Simulation summary

Formula, Space group, System, Method, Remark, Result
amorphous InGaZn4O7 with an amorphous Al2O3 overlayer, -, O atom (bonded to 2 Al at 1.79 to 1.80 Å and 1 Zn at 1.92 Å; bonded to the added Zn; 2.4 Å into the amorphous Al2O3 from the interface) at Zn on Al's site (charge -1; 2.1 Å into the amorphous Al2O3 from the interface) in a stack, PBEsol ΔSCF on HSE06 geometries, atoms' shifts narrowly missed their lab check; one small model of the interface, "O 1s chemical shift from the average binding energy in the bulk-like region of the amorphous Al2O3 in the absence of the defect -0.17 eV; ΔE_init(O 1s) relative to the mean binding energy inside defect-free a-Al2O3 0.17 eV; O 1s binding energy shift arising from final-state effects, relative to the average line inside the amorphous Al2O3 in the absence of the defect -0.34 eV"
sphalerite-structure ZnO:Co (4.17 at.% of cations), -, "fully relaxed Zn46Co2O48 supercell, one special quasi-random structure", r2SCAN+rVV10, not checked against measurements, unit-cell parameter a 4.539 angstrom
silylation channel of the gas-phase ReCl5 + Si2H6 reaction leading to Re(SiH3)Cl4 + SiH3Cl, -, -, ωB97X-D3(BJ), -, "distance between the newly bonded Re and Si atoms in the first product 2.48 angstrom; first-product Mayer bond order for the newly created Re–Si bond 0.94; q_Re (Hirshfeld, product 1) 0.35 e; length of the new silicon–chlorine bond in the second reaction product 2.05 angstrom; BO_Mayer(Si–Cl) of the new bond in product 2 1.13; q_Hirshfeld(Si) in product 2 0.34 e"
amorphous indium zinc oxide with an atomic In:Zn ratio of 2:1, -, "O atom (bonded to 2 In and 2 Zn; 2.70 Å from the defect) at an O vacancy holding one H (charge +1; as H on metal; the missing O was bonded to 2 In and 2 Zn; nearest metals Zn at 2.2 Å, Zn at 2.3 Å, In at 2.3 Å, In at 2.6 Å and In at 3.0 Å)", r²SCAN, "not checked against measurements; a learned potential made the glass; without the cell's charged background, about 0.2 eV higher per unit of positive charge; with the core hole its sign may differ", initial-state oxygen 1s core-electron binding energy minus its mean value in the film without defects 0.34 eV; initial-state oxygen 1s core-electron binding energy minus that of the same atom without the defect 0.40 eV
β-gallium oxide, "C2/m, monoclinic", "K-on-Ga substitution, charge -1, spin 1/2, on the Ga site with 6 O at a mean 2.00 Å, about C1 symmetry, nucleus: K with 7 O at 2.29 to 2.99 Å, part of the defect, 2.35 Å from the atom with the most spin", PBEsol on HSE06 geometries, this charge is never the stable one, e²qQ/h of ³⁹K 6.37 MHz; local spin population from Voronoi analysis 0.027 electrons
non-crystalline InGaZnO4 formed by cooling at 270 kelvin per picosecond, -, "Ga atom (bonded to 5 O; 3.44 Å from the defect) at an O vacancy with one H 2.3 Å away (charge -1; as H on metal; the missing O was bonded to 2 In and 2 Zn; the metals nearest to the vacant site are Zn at 1.6 Å, In at 1.8 Å, Zn at 1.9 Å, In at 2.3 Å and Ga at 3.4 Å)", r²SCAN, "such values missed their lab check; a learned potential made the glass; it may ionize in a larger cell; metals trap two of the electrons, and in HSE06 such forms are almost never as stable as charge +1", gallium-71 quadrupolar coupling C_Q 23.2 MHz; η (EFG) 0.67
alpha-alumina, "R-3c, rhombohedral", "N-on-O substitution complexed with a Hf-on-Al substitution, charge -1, spin 1/2, about C1 symmetry, nucleus: Hf with 1 N at 2.05 Å and 5 O at 2.06 to 2.21 Å, part of the defect and with the most spin", PBEsol on HSE06 geometries, "hardly checked against measurements for such a metal; the orbital term is left out, and may be large; the isotropic part lacks core polarization", ¹⁷⁷Hf Fermi contact hyperfine interaction 10.6 MHz; ¹⁷⁷Hf anisotropic hyperfine parameter b (A∥ = a + 2b) -16.9 MHz
wurtzite AlN, P63mc, "Re on Al's site, charge +4, atom: Re with 4 N at 1.83 Å, part of the defect", r²SCAN, -, ground-state Bader charge of Re 2.24 e
cyclo[C(CHC)CCHCHCH] adsorbed on Al-terminated Ni2Al3(10-11), -, -, rev-vdW-DF2, -, Bader net charge Q_ads -3.49 e; adsorption-induced work function change at a coverage of one adsorbate per 1.21 nm² 0.14 eV; highest harmonic vibrational frequency of the adsorbate 3111 cm^-1
Ar at the Σ5 (310)[001] symmetric tilt grain boundary in bcc Mo, -, one solute atom per 0.78 nm², r²SCAN, not checked against measurements, "solute segregation energy at the as-cleaved fracture surface, no redistribution to more stable sites, relative to a substitutional site in bulk Mo (negative means attraction to the surface) -8.38 eV"
Ge4SeS3, P-1, "interstitial Mo, an ordered alloy", HSE, a lower state may be missing; less sure for a partly filled d or f shell; this method missed its lab check, trap level E_t − E_v (+2/0) 0.87 eV; trap depth E_c − E_t (+2/0) 0.77 eV; trap level E_t − E_v (0/-2) 1.23 eV; trap depth E_c − E_t (0/-2) 0.41 eV
reaction AlH(iPr-amd)* → AlH* + iPr-amd* on Al-terminated NiAl(100), -, "iPr-amd: N,N'-diisopropylacetamidinate", rev-vdW-DF2, "the barrier may be too low, as DFT didn't follow the whole path", "d(Al–N) at the transition state for the bond being cleaved 2.47 angstrom; abs(ν_imag) at the TS, rigid slab 46 cm^-1; net Bader charge of the adsorbate at the transition state -0.95 e; E_ZPE(TS) − E_ZPE(IS) 0.01 eV"
gas-phase formation of Ta(CH3)3Cl2 and Al(CH3)2Cl from Ta(CH3)2Cl3 and Al(CH3)3 via ligand exchange, -, -, ωB97X-D3(BJ), -, "distance between the newly bonded Ta and C atoms in the first product 2.14 angstrom; first-product Mayer bond order for the newly created Ta–C bond 1.10; q_Ta (Hirshfeld, product 1) 0.68 e; length of the new aluminum–chlorine bond in the second reaction product 2.11 angstrom; BO_Mayer(Al–Cl) of the new bond in product 2 1.14; q_Hirshfeld(Al) in product 2 0.58 e"
ruthenium, "P6_3/mmc, hexagonal", "brittle cleavage along a (0001) sheet of Sn solutes occupying Ru lattice sites, 3.95 Sn atoms/nm² (1 per 4 primitive surface cells), charge-neutral supercell, cleaved between atomic layers 2.13 Å apart", PBEsol on rescaled r2SCAN geometries, not checked against measurements; may be of another magnetic state, "change in unrelaxed cleavage energy per Sn atom with respect to the pristine crystal -1.89 eV; ideal cleavage strength (rigid separation, estimated at the opening where the r2SCAN stress peaks) 35.1 GPa; relative change in peak traction compared with the pure crystal, estimated at the r2SCAN peak opening -16.6 %"
"F-covered 4H-SiC(11-20) (bare starting surface, 18.6 F nm⁻²)", -, 1.07 nm^2 surface supercell, HSE06//r2SCAN+rVV10, "a rebuilt layer, which a real surface needn't reach; r2SCAN+rVV10 missed its lab check on level shifts", "E_HOMO of the slab's top half (vs. vacuum level) -7.57 eV; lowest empty level of the top half of the slab, measured from vacuum -5.10 eV"
"cleavage of hydrogen from surface-bound HCHO, with HCO and H both staying adsorbed, on Mo5Si3(110) terminated by silicon", -, -, optB88-vdW//rev-vdW-DF2, not checked against measurements, "surface reaction energy ΔE, each adsorbate in its own cell 0.30 eV"
amorphous gallium zinc oxide with an atomic Ga:Zn ratio of 1:2, -, "Zn atom (bonded to 4 O; 3.98 Å from the defect) at an O vacancy (charge +2; the missing O was bonded to 1 Ga and 2 Zn; nearest metals Zn at 1.8 Å, Ga at 1.9 Å, Zn at 2.2 Å, Ga at 3.1 Å and Zn at 3.4 Å)", r²SCAN, "not checked against measurements; a learned potential made the glass; includes a lasting rearrangement of the glass; without the cell's charged background, about 0.2 eV higher per unit of positive charge; with the core hole its sign may differ", initial-state zinc 1s core-electron binding energy minus its mean value in the film without defects 0.04 eV; initial-state zinc 1s core-electron binding energy minus that of the same atom without the defect 0.37 eV
aluminum phosphide, "F-43m, cubic", under [111] uniaxial tensile stress, RPBE, not checked against measurements, nominal tensile strain at the stress maximum 16.4 %
cubic gallium phosphide, -, Pd-on-Ga substitution, HSE, -, "closest palladium–phosphorus distance, charge state -2 2.32 angstrom; distance of the Pd atom from the lattice site, charge -2 0.05 angstrom; closest palladium–phosphorus distance, charge state -3 2.28 angstrom; distance of the Pd atom from the lattice site, charge -3 0.02 angstrom"
gaseous Sb(SiMe3), -, name: (trimethylsilyl)antimony, binary-encounter-Bethe (BEB) theory on Hartree-Fock orbitals with an ωB97M-V threshold, this method missed its lab check, maximum total electron ionization cross section σ_max 17.4 Å²
reaction CH3OH* → CH3* + OH* on Ir(111) precovered with 1.9 hfac per nm², -, "1.61 nm² cell, hfac: hexafluoroacetylacetonate", rev-vdW-DF2, this method missed its lab check on clean surfaces' barriers, activation barrier relative to the adsorbed reactant 2.14 eV; TS energy vs. gas-phase reactant 1.22 eV
clean Si(001)-(2×1) surface, -, "band of the wag of GeH2 bonded to Ge (one mode per cell) at the reacting site after the step Ge2H6(g) → Ge2H5* + H* (at neighbouring atoms of two dimers in one row (bare Si and bare Ge)), supercell cross-section 2.4 nm²", r2SCAN+rVV10, not checked against measurements; the product may have lower forms, infrared band strength per cell for out-of-plane polarisation 18 km/mol
β-Si3N4(0001) covered with NH2 (6.0 nm⁻²) and NH (6.0 nm⁻²), -, "band of the Si-N stretch of NH2 bonded to Si (mixed with the antisymmetric Si-N stretch of NH bonded to two Si; 3 modes per cell) at the reacting site after the step N-H* + N-Hf(NH2)3* → (N)2Hf(NH2)2* + NH3 (earlier: HfCl4 binds at N-H and loses Cl as HCl, then NH3 replaces the grafted group's Cl with NH2, releasing HCl (three times)), supercell cross-section 1.5 nm²", GGA-PBEsol, "not checked against measurements; the product may have lower forms; less sure, as it couples to atoms that were held", infrared band strength per cell for out-of-plane polarisation 16 km/mol
V_O + H near the SiO2/Si(001) interface, -, "1.1 Å deep in a-SiO2, measured from interface 1", HISS, one site in one model; one charge is only metastable; the same calculation in HSE06 missed its lab check, (+1/0) charge transition level above the Si VBM 1.55 eV; (+1/-1) charge transition level above the Si VBM 1.64 eV; (0/-1) charge transition level above the Si VBM 1.73 eV
amorphous Y2O3 network, -, "one Ar atom, at one cell's bottleneck, in a ring of 5 Y and 5 O atoms, centred 1.61 Å from the nearest atom of the undisturbed glass, closest contact Ar to O 2.66 Å, at the transition state", r2SCAN+rVV10, "a learned potential made the glass; bonds of the glass change; one of the path's saddles is unconfirmed, so the barrier may be too low; a lower path may be missing", harmonic wavenumber ν̃ of the highest-frequency guest mode in a rigid glass matrix 260 cm^-1; 2nd highest harmonic eigenfrequency of the guest with the glass immobilised 180 cm^-1
interstitial In near the interface of amorphous SiO2 on amorphous InGaZnO4 (model 2), -, "0.6 Å into the amorphous SiO2 from interface 1, bonded to 6 O at charge +3, bonded to 6 O at charge +1", HSE, one site in one model; one charge is only metastable; includes a wider rearrangement of the stack; not converged with the cell's size; this method missed its lab check, "E_t − E_v (+3/+2), a-InGaZnO4 3.03 eV; separation between the amorphous InGaZnO4 conduction-band edge and the +3/+2 trap level, E_C − E_t -0.41 eV; E_t − E_v (+3/+2), a-SiO2 4.47 eV; separation between the amorphous SiO2 conduction-band edge and the +3/+2 trap level, E_C − E_t 3.00 eV"
tungsten, "Im-3m, cubic", "W-site In at an edge dislocation with b ∥ ⟨100⟩, dislocation with b = ⟨100⟩ lying along ⟨011⟩ in the (011) slip plane, defect–image distance 8.9 Å along the line", RPBE on PBEsol geometries, the same calculation in r2SCAN missed its lab check, "E_b to the dislocation, positive if attractive 1.68 eV"
"silicon-rich a-SiN:H ([H] = 13 at.%, cell composition Si52N56H16)", -, "one Ar atom, at one cell's bottleneck, in a ring of 6 Si and 4 N atoms, centred 1.06 Å from the nearest atom of the undisturbed glass, closest contact Ar to H 2.13 Å, at the transition state", r2SCAN+rVV10, the glass is a bond-switching model, harmonic wavenumber ν̃ of the highest-frequency guest mode in a rigid glass matrix 380 cm^-1; 2nd highest harmonic eigenfrequency of the guest with the glass immobilised 290 cm^-1
amorphous WO3 network, -, "reaction W-O + NH3 → W-NH2 + H-O of one molecule with one W-O bond, attack at the W of one WO6 unit, 1.83 Å bond picked for low final-state energy, leaving O shared by 2 W with a bridging angle of 112°", r2SCAN+rVV10, "this method missed its lab check on reaction energies; a learned potential made the glass; other bonds change too; its cells are open ones, with large voids; the search is unsure in glasses with a metal; the attacked bond doesn't fully break", "ΔG_r (T = 25 °C, p_i = 1 bar for every gas) -0.16 eV; ΔG_r (T = 400 °C, p_i = 1 bar for every gas) 0.45 eV; ΔG_r (T = 900 °C, p_i = 1 bar for every gas) 1.20 eV"
Ta_Hf point defect close to the interface of amorphous HfO2 on amorphous SiO2, -, "d = 0.1 Å from interface 2 into a-HfO2, local coordination 7 × O", r²SCAN, one site in one model; a metastable level in HSE06; includes a wider rearrangement of the stack; the same calculation in HSE06 missed its lab check, "E_t − E_v (0/-1), a-HfO2 3.20 eV"
gas-phase formation of SiH2(CH3)2 and SiH3CH3 from SiH(CH3)3 and SiH4 via ligand exchange, -, -, transition-state theory with Eckart tunneling on ωB97M-V//ωB97X-D3(BJ), not checked against measurements, common logarithm of the high-pressure limiting rate coefficient in cm³ molecule⁻¹ s⁻¹ at 100 °C -54.3; common logarithm of the high-pressure limiting rate coefficient in cm³ molecule⁻¹ s⁻¹ at 200 °C -45.7; common logarithm of the high-pressure limiting rate coefficient in cm³ molecule⁻¹ s⁻¹ at 300 °C -40.0; common logarithm of the high-pressure limiting rate coefficient in cm³ molecule⁻¹ s⁻¹ at 400 °C -36.1
Al_Ru substitutional defect at the RuAl(110)/Ti(0001) coincidence-lattice interface, -, "area per antisite 1.26 nm², commensurate at 10:18 surface cells, twist angle of 5.3°, in-plane strains of -2.2% and -4.2% in Ti", GGA-PBEsol, "not checked against measurements; an idealized interface, with no sites tried inside the Ti; a lower structure may exist; a lower, rearranged form isn't counted", impurity segregation energy at the most favourable site with respect to a substitutional lattice site in bulk RuAl (negative = exothermic) 0.18 eV